## BaGeSi3O9 (P-6c2)
r²SCAN results
single-crystal elastic constant C11: 223 GPa
single-crystal elastic constant C12: 77.8 GPa
single-crystal elastic constant C13: 91.2 GPa
single-crystal elastic constant C33: 261 GPa
single-crystal elastic constant C44: 65.7 GPa

## Zr₂Se₂S (C2/m)
r²SCAN results
single-crystal elastic constant C44: 53.1 GPa
single-crystal elastic constant C55: 49.5 GPa
single-crystal elastic constant C66: 52.0 GPa
single-crystal elastic constant C15: -17.5 GPa
single-crystal elastic constant C25: 19.6 GPa
single-crystal elastic constant C35: -8.3 GPa

## NiRu₂Pt₈ (C2/m)
r²SCAN results
single-crystal elastic constant C46: 3.0 GPa

## MnPt₅Zn₄ (P4/mmm)
r²SCAN results
single-crystal elastic constant C11: 323 GPa
single-crystal elastic constant C12: 99.1 GPa
single-crystal elastic constant C13: 165 GPa
single-crystal elastic constant C33: 240 GPa
single-crystal elastic constant C44: 92.0 GPa
single-crystal elastic constant C66: 63.8 GPa

## B2 ScIr (Pm-3m)
r²SCAN results
single-crystal elastic constant C11: 280 GPa
single-crystal elastic constant C12: 132 GPa
single-crystal elastic constant C44: 91.4 GPa

## L21 Co₂TiSn
r²SCAN results
single-crystal elastic constant C11: 260 GPa
single-crystal elastic constant C12: 129 GPa
single-crystal elastic constant C44: 115 GPa

## C7H6FNO (P21/c)
r2SCAN+rVV10 results
single-crystal elastic constant C46: 1.9 GPa

## BaAg₂SiTe₃Se (P1)
r2SCAN+rVV10 results
single-crystal elastic constant C11: 49.7 GPa
single-crystal elastic constant C12: 29.1 GPa
single-crystal elastic constant C13: 23.6 GPa
single-crystal elastic constant C22: 43.9 GPa
single-crystal elastic constant C23: 25.9 GPa
single-crystal elastic constant C33: 66.6 GPa